We ran r2SCAN+rVV10 on the band of the umbrella of GeH3 bonded to Ge (one mode per cell) at the reacting site after the step GeH4(g) → GeH3* + H* (at the two atoms of one dimer (bare Ge and bare Ge)) on Si(001)-(2×1):H surface (termination intact outside the sites involved) (2.4 nm² surface cell) (remark: not checked against measurements; the product may have lower forms) and found that its infrared intensity (per cell, field normal to the surface) is 110 km/mol.
We ran RPBE//r2SCAN+rVV10 on the ligand transfer F* + SiCl(CH3)3 → Cl* + SiF(CH3)3, which hands Cl to a top Hf atom (originally bonded to 5 F and 3 O) on fluorinated m-HfO$_2$($\bar{1}$11) with 18.3 F/nm² (1.31 nm² supercell) (remark: not checked against measurements; the starting site has a lower form; the surface is metastable, as it has a lower form) and found that its adsorption energy before reaction (negative if bound) is 0.35 eV and its reaction energy (from the separated reactants to the separated products, in the surface's lowest form found) is 0.22 eV.
When a surface Ge atom (bonded to 3 Ge, and to Al of the adsorbate; 0.3 Å below the adsorbate-free surface's top heavy atom) beside intact adsorbed AlMe2Cl on clean Ge(100)-p(2×2) surface with asymmetric dimers (coverage 0.78 × 10¹⁴ cm⁻²) is calculated with PBEsol ΔSCF on r2SCAN+rVV10 geometries (remark: its lab check passed, but had no case like this; a 3p hole stands in for the 3d one; at best metastable, as a reacted form is lower), the core-level Ge 3d5/2 binding energy (from the vacuum level of the adsorbate-free surface, calibrated to one measured line) is 33.55 eV and the core-level Ge 3d5/2 binding-energy shift (relative to the substrate's own line) is -0.27 eV.
We ran r2SCAN+rVV10 on the band of the symmetric C-H stretch of CH2 bonded to two C (one mode per cell) at the reacting site after the step Ru(chd)(CO)3 → Ru(chd)(CO)2* + CO (chd = 1,3-cyclohexadiene) on hydroxyl-covered (0001) face of alpha-Al$_2$O$_3$ with 15.3 bridged OH groups/nm² (1.4 nm² surface cell) (remark: not checked against measurements; the product may have lower forms) and found that its infrared intensity (per cell, field normal to the surface) is 50 km/mol.
We ran LAK on r2SCAN geometries on an In atom (bonded to 6 O; 3.79 Å from the defect) at interstitial H (charge -1; as H on metal; nearest metals Zn at 1.7 Å, In at 1.8 Å, In at 2.8 Å, In at 2.8 Å and Ga at 3.4 Å) in amorphous InGaZnO_x (In/Ga/Zn molar ratio 3/1/2) (remark: such values missed their lab check, which had only other elements; a learned potential made the glass; usually not the lowest form at this charge) and found that its quadrupole coupling C_Q of ¹¹⁵In is 209 MHz.
We ran TASK on r2SCAN geometries on heavily manganese-doped 3C-SiC (F-43m, doping concentration 1.5×10²¹ cm⁻³, 3.12% C-site substitution) (neutral dopants in periodic images, cell of undoped host at r2SCAN, C$_s$, no SOC) (remark: not checked against measurements; another form is close in energy, and other methods may prefer it; other states lie between the host-like edges) and found that its calculated change in the band gap on doping (between the host-like band edges) is 0.423 eV.
We ran r2SCAN on Mg on Si's site next to interstitial F in 4H-SiC [P63mc] (4H polytype, charge +1, C1 but nearly Cs symmetry, local vibrational mode: the 4th highest of 5, in a phonon gap) (remark: its lab check passed, but had no case like this; the ground state's spin is unsure) and found that its isotope shift of the harmonic wavenumber (²⁶Mg in place of ²⁴Mg at the defect's Mg) is -5.7 cm-1 and its isotope shift of the harmonic wavenumber (¹³C in place of ¹²C at a C 1.46 Å from the defect's F) is -7.7 cm-1.
We ran HSE06 on r2SCAN geometries on an O atom (bonded to 1 In, 1 Ga and 1 Zn; 2.00 Å from the defect) at interstitial H (charge +1; as a hydroxyl; nearest metals Ga at 2.5 Å, In at 2.6 Å, In at 2.7 Å, Ga at 2.9 Å and Zn at 3.0 Å) in amorphous InGaZnO_x (In/Ga/Zn molar ratio 1/1/2) (remark: such values missed their lab check; a learned potential made the glass; the sign means little, as η is near 1) and found that its quadrupole coupling C_Q of ¹⁷O is 4.84 MHz.
When an individual C atom on the (100) surface of Mo is calculated with transition-state theory on RPBE with PBEsol's prefactor (remark: the same calculation in r2SCAN+rVV10 missed its lab check on barriers; probably depends on the cell's size), the rate per path of hopping in the second easiest direction (25 °C) is 7e-17 s⁻¹, the rate per path of hopping in the second easiest direction (100 °C) is 5.3e-11 s⁻¹, the rate per path of hopping in the second easiest direction (250 °C) is 0.00026 s⁻¹ and the rate per path of hopping in the second easiest direction (400 °C) is 1.4 s⁻¹.
When interstitial N in a stack of amorphous Ta2O5 between TiN(001) electrodes with 5.2 more O per nm² (0.8 Å from the electrode's outer plane at interface 1, 8.6×10¹³ per cm²) is calculated with r2SCAN (remark: one site in one model), the number of Bader electrons that the electrode gains from the defect is -0.86, the length of the N atom's shortest bond, to N is 1.360 Å and the Bader charge of the N atom is -0.88 e.
We ran r2SCAN on substitutional hafnium on the titanium site in orthorhombic titanium monosilicide (TiSi) [Pnma] and found that its Bader charge of Hf is 1.34 e, its magnetic moment of Hf is 0 μB, its relaxation volume is 4.9 Å³, its shortest Hf-Si distance is 2.61 Å and its shortest Hf-Ti distance is 3.19 Å.
When La,Ce-codoped polar orthorhombic (Pca2_1) Hf$_{0.5}$Zr$_{0.5}$O$_2$ with La on 6.25% and Ce on 3.12% of the cation sites and compensating vacancies on 1.56% of the O sites (zero stress, single Zr$_{15}$Hf$_{14}$La$_2$CeO$_{63}$ SQS, homogeneous polarization switching via Pbcm, O ions crossing the cation planes) is calculated with r2SCAN+rVV10 (remark: this method missed its lab check; real films switch at far lower fields), the intrinsic coercive field from the path's steepest slope (forward) is 15.4 MV/cm and the intrinsic coercive field from the path's steepest slope (backward) is 15.5 MV/cm.
When BaTiO$_3$ (perovskite, 8 f.u.) with Na-for-Ba substitution (×2) and O vacancy (×1) (most stable configuration found, stress-free, Pm symmetry, pseudocubic setting (a ≤ b ≤ c)) is calculated with PBEsol (remark: not checked against measurements), the lattice constant a is 3.903 Å, the lattice constant b is 3.972 Å, the lattice constant c is 4.022 Å, the volume per formula unit is 62.35 Å³, the mean bond angle at the anions that join octahedra is 170.9 degrees and the largest deviation of a cell angle from 90° is 0.2 degrees.
We ran HISS on an N vacancy near the interface of Al2O3 on Al0.25Ga0.75N(0001) (1.5 Å into the Al0.25Ga0.75N from interface 1, the Ga face, (0001), of Al0.25Ga0.75N against Al2O3) (remark: one site in one model; the defect moves or rebonds away from this site; a lower state of another sort isn't counted; the same calculation in HSE06 missed its lab check) and found that its transition level above valence band of Al0.25Ga0.75N (+3/+1) is 2.09 eV.
When the splitting of the cyclic adsorbate CH$_2$CH$_2$CHCHCH into adsorbed CpH and one hydrogen adatom on the silicon-terminated (110) facet of Mo$_5$Si$_3$ is calculated with harmonic transition-state theory on r2SCAN+rVV10//rev-vdW-DF2 (remark: the same calculation in rev-vdW-DF2 missed its lab check on barriers), the log10 of the forward rate constant in s⁻¹ (200 °C) is 8.4, the log10 of the forward rate constant in s⁻¹ (300 °C) is 9.1, the log10 of the forward rate constant in s⁻¹ (400 °C) is 9.7 and the log10 of the backward rate constant in s⁻¹ (300 °C, per site at unit coverages) is 5.0.
When the reaction Te-O + HF → Te-F + H-O of one molecule with one Te-O bond in TeO$_2$ glass (lowest of all such bonds tested) is calculated with r2SCAN on r2SCAN+rVV10 geometries (remark: barely checked against measurements; a learned potential made the glass; probably about 0.2 eV too low, to judge by coupled cluster on molecules; the molecule may have easier ways to react), the transition-state energy (relative to the free gas and the empty glass) is -0.07 eV.
We ran RPBE on r2SCAN geometries on titanium diffusion via vacancies in cubic trinickel silicide (Ni$_3$Si) [Pm$\bar{3}$m] (on the Ni sublattice, in a pair with one Ni vacancy) (remark: not checked against measurements) and found that its solute-vacancy binding energy (positive if they attract) is 0.16 eV.
When H_ad on the Si-terminated NbSi$_2$(10$\bar{1}$2) slab already bearing 7.8 CH$_3$O adsorbates per nm² (supercell area of 1.53 nm²) is calculated with RPBE//rev-vdW-DF2 (remark: the same calculation in rev-vdW-DF2 missed its lab check on clean surfaces; the surface itself rearranges), the formation energy (against H2(g)) is 0.04 eV and the change in adsorption energy from the clean surface (positive if weaker) is 0.35 eV.
We ran CCSD(T)//ωB97X-D3(BJ) on the gas-phase dissociative ionization e⁻ + Cu(OtBu) → Cu⁺ + OtBu + 2 e⁻ (remark: not checked against measurements) and found that its thermochemical threshold energy at 0 K is 10.68 eV.
We ran LAK on r2SCAN geometries on an O atom (bonded to 2 In and 1 Ga; 2.85 Å from the defect) at an O vacancy holding two H (charge 0; as two H on metals; the missing O was bonded to 3 In and 1 Zn; nearest metals In at 2.2 Å, Zn at 2.2 Å, In at 2.3 Å, In at 2.5 Å and Ga at 3.2 Å) in amorphous InGaZnO_x (In/Ga/Zn molar ratio 4/1/1) (remark: such values missed their lab check; a learned potential made the glass) and found that its quadrupole coupling C_Q of ¹⁷O is 3.76 MHz.
We ran r2SCAN-D4//ωB97X-D3(BJ) on the gas-phase dissociative ionization e⁻ + CrO2(OH)(OiPr) → CrO2(OH) + OiPr⁺ (rearranged) + 2 e⁻ (remark: not checked against measurements; the double hybrid and the other functionals disagree) and found that its thermochemical threshold energy at 0 K is 9.15 eV.
We ran RPBE+D4 on W at the coincidence interface of Cu(111) with two sheets of graphene (one solute atom per 0.66 nm², matched at 12:13 surface cells, rotated by 16.1°, graphene strained by -1.5% and -1.5%) (remark: the same calculation in r2SCAN missed its lab check; an idealized interface, with no sites tried inside the graphene) and found that its Rice-Wang change in the work of separation per solute atom (negative if embrittling) (solute on the graphene fracture surface) is 5.74 eV.
We ran HSE06-D3(BJ)//r2SCAN+rVV10 on the reaction Ti* + F* + SiI4(g) → TiI* + SiFI3(g) at a top Ti atom (originally bonded to 4 O and 2 F) on anatase TiO$_2$(101) after fluorination to 10.3 F nm⁻² (1.16 nm² supercell) (remark: not checked against measurements) and found that its reaction energy of the ligand's uptake is -0.38 eV.
We ran PBEsol on r2SCAN geometries on an added Ca atom in a-La$_2$Si$_2$O$_7$ (q = 0, average of the lowest-energy sites of the cells) (remark: not checked against measurements; a learned potential made the glass) and found that its solution energy (against bulk Ca) is -1.22 eV and its solution energy (against a free Ca atom) is -3.33 eV.